Computed values

1. hexagonal In1 Sn1 (P6̄m2, hexagonal), (112̄0) facet, 4.9 Å film: HSE06 (remark: doubtful: the cells may differ in a second way, such as a distortion that only some of them made, so their differences needn't come from the stated change) E_vac − E_F 3.96 eV
2. ScBr3, Se substituting for Br in a sheet, 16.7% Se: HSE06 lattice constant a 6.753 Å, thickness d from the bottommost to the topmost atom 3.183 Å, average distance from the dopant site to its 2 nearest neighbors 2.686 Å, ΔA_atom/A_atom -0.932 %